DFT results

formula & symmetry & case & theory & energy relative to the unstrained cell [meV/atom] & mean in-plane stress, positive in tension [GPa] \\
\hline
Y$_{2}$O$_{2}$Te & I4/mmm & (110)-plane biaxial strain: +1.6%, cell clamped out of plane & GGA-PBEsol & 5.498 & 3.015 \\
SnGe$_{7}$C$_{2}$ & I$\bar{4}$m2 & (100) in-plane biaxial strain of +2% & r2SCAN+D3(BJ) & 7.895 & 3.298 \\